Calculated properties

Within r2SCAN+rVV10, the reaction O-H* + Ru(EtCp)(NC4H4) → O-Ru(EtCp)* + pyrrole (Ru(EtCp)(NC4H4) = (ethylcyclopentadienyl)(pyrrolyl)ruthenium) at a full inhibitor layer of acetic acid (bound by AcOH + OH* → C2H3O2* + H2O; 3.4 per nm²), less one molecule per cell, on non-crystalline SiO2 with 4.1 surface OH groups per square nanometer (1.45 nm² cell) (remark: not checked against measurements; one patch of a glass that a learned potential made; the slab has a lower form) is found to have an apparent barrier (transition state vs. separated reactants) of 0.33 eV, an E_a from the adsorbed state of 1.35 eV, a shift of the transition-state energy by the inhibitor, inhibited less uninhibited surface, each at its best site of 0.79 eV, a reaction energy to the adsorbed products, relative to the separated reactants of 0.13 eV and a ΔE_rxn (separated reactants → separated products) of 0.74 eV.